DFT results

According to r²SCAN, a (110)-oriented surface of TeO2 [Ima2] (O termination above Te) has a direction-averaged surface stress (tensile positive) of 0.9 N/m.
At the r²SCAN level, a (103)-oriented surface of CaCu2Ge2 [I4/mmm] (Cu termination above Ge) shows a direction-averaged surface stress (tensile positive) of -0.3 N/m.
At the r2SCAN+rVV10 level, a (010)-oriented surface of Cs2Te2 [Pbam] (Cs termination above Te) shows a direction-averaged surface stress (tensile positive) of 0.1 N/m.
According to r²SCAN, a (001)-oriented surface of CeRu2Si2 [I4/mmm] (half a plane of Ce termination above Si) has a direction-averaged surface stress (tensile positive) of 0.1 N/m.
At the r2SCAN+rVV10 level, a (10-11)-oriented surface of Ag2PtF6 [R-3] (F termination above Ag) shows a direction-averaged surface stress (tensile positive) of -0.5 N/m.
At the r²SCAN level, a (100)-oriented surface of A15 V3As (half a plane of V termination above V2As) shows a direction-averaged surface stress (tensile positive) of 2.7 N/m.
At the r²SCAN level, a (103)-oriented surface of Ba2PdO2F2 [I4/mmm] (half a plane of O termination above F) shows a direction-averaged surface stress (tensile positive) of 0.8 N/m.
At the r²SCAN level, the (100) surface of γ-Cu3Sn [Fm-3m] (ending in half a plane of Cu over CuSn) shows a direction-averaged surface stress (tensile positive) of 1.7 N/m.
According to r²SCAN, the (10-11) surface of Ti5Si3C [P63/mcm] (ending in half a plane of Ti2C over TiSi) has a direction-averaged surface stress (tensile positive) of 1.5 N/m.
According to r²SCAN, a (210)-oriented surface of CuS2 [Pa-3] (half a plane of S termination above half a plane of Cu, half a plane of S and S) has a direction-averaged surface stress (tensile positive) of 1.2 N/m.
At the r²SCAN level, the (13-2) surface of Sc5Ga3 [C2/m] (ending in Sc over ScGa) shows a direction-averaged surface stress (tensile positive) of 0.5 N/m.
According to r²SCAN, the (110) surface of MoSi2-type Au2Al [I4/mmm] (ending in Au2Al over Au2Al) has a direction-averaged surface stress (tensile positive) of 3.9 N/m.
According to r²SCAN, the (101) surface of Mg2Rh [I4/mmm] (ending in half a plane of Rh over Mg) has a direction-averaged surface stress (tensile positive) of 0.8 N/m.
At the r²SCAN level, the (101) surface of Cu2ZnSnS4 [I-42m] (ending in half a plane of Zn over S) shows a direction-averaged surface stress (tensile positive) of -0.4 N/m.
At the r²SCAN level, a (001)-oriented surface of Zr2CoH5 [P4/ncc] (CoH (out of CoH2) termination above 4 H) shows a direction-averaged surface stress (tensile positive) of 0.3 N/m.
At the r²SCAN level, a (001)-oriented surface of La2C2Cl [C2/c] (half a plane of Cl termination above La) shows a direction-averaged surface stress (tensile positive) of 0.6 N/m.
At the r2SCAN+rVV10 level, the (100) surface of C6H16Ag2Cl4N2 [P21/c] (ending in Ag over Cl) shows a direction-averaged surface stress (tensile positive) of 0.0 N/m.
At the r²SCAN level, a (111)-oriented surface of beta-GdH2 (H termination above Gd) shows a direction-averaged surface stress (tensile positive) of 1.0 N/m.
According to r²SCAN, a (001)-oriented surface of Y6AuS5 [C2/m] (half a plane of AuS2 termination above 3 Y) has a direction-averaged surface stress (tensile positive) of 1.5 N/m.
At the r²SCAN level, the (001) surface of Ca5Zn3 [I4/mcm] (ending in half a plane of Zn over 2 Ca) shows a direction-averaged surface stress (tensile positive) of -0.6 N/m.
According to r²SCAN, a (001)-oriented surface of α-Sr2GeN2 (Sr2GeN2 termination above Sr2GeN2) has a direction-averaged surface stress (tensile positive) of 1.1 N/m.
According to r²SCAN, the (103) surface of SrRh2As2 [I4/mmm] (ending in Rh over As) has a direction-averaged surface stress (tensile positive) of 0.3 N/m.
According to r²SCAN, a (001)-oriented surface of MgZnS2 [P-4m2] (half a plane of Zn termination above S) has a direction-averaged surface stress (tensile positive) of -0.6 N/m.
According to r²SCAN, the (110) surface of RhH [Fm-3m] (ending in RhH over RhH) has a direction-averaged surface stress (tensile positive) of 1.9 N/m.
At the r2SCAN+rVV10 level, a (010)-oriented surface of Bi2SeS2 [Immm] (Bi2SeS2 termination above Bi2SeS2) shows a direction-averaged surface stress (tensile positive) of 0.0 N/m.
At the r2SCAN+rVV10 level, the (110) surface of Ba3InO [Pm-3m] (ending in half a plane of Ba over BaInO) shows a direction-averaged surface stress (tensile positive) of 0.7 N/m.
At the r2SCAN+rVV10 level, the (101) surface of BiPS4 [Ibca] (ending in BiS4 over S) shows a direction-averaged surface stress (tensile positive) of 0.0 N/m.
At the r2SCAN+rVV10 level, a (001)-oriented surface of BaBi2O4 [C2/m] (O termination above BaBi) shows a direction-averaged surface stress (tensile positive) of 0.1 N/m.
According to r²SCAN, a (201)-oriented surface of PdAu4 [C2/m] (PdAu4 termination above PdAu4) has a direction-averaged surface stress (tensile positive) of 2.6 N/m.
According to r²SCAN, a (100)-oriented surface of Ca4Ni3C5 [C2/m] (Ca termination above C) has a direction-averaged surface stress (tensile positive) of 1.2 N/m.
According to r2SCAN+rVV10, a (021)-oriented surface of NbSe5 [Cmcm] (half a plane of Se termination above half a plane of Se and Se) has a direction-averaged surface stress (tensile positive) of 0.2 N/m.
At the r²SCAN level, a (100)-oriented surface of LaCoGe3 [I4mm] (LaCoGe3 termination above LaCoGe3) shows a direction-averaged surface stress (tensile positive) of 2.3 N/m.